DFT results

Calculations on Ni$_{\mathrm{Nb}}$ in A15 Nb$_3$Si (on 1 of 24 sublattice sites) with r2SCAN+rVV10 yield a substitutional energy of 0.04 eV.

With PBEsol, we obtain for a La$_3$O$_6$Sc(010) slab (Amm2) (9.3-Å-thick slab) a VBM depth below vacuum of 4.63 eV.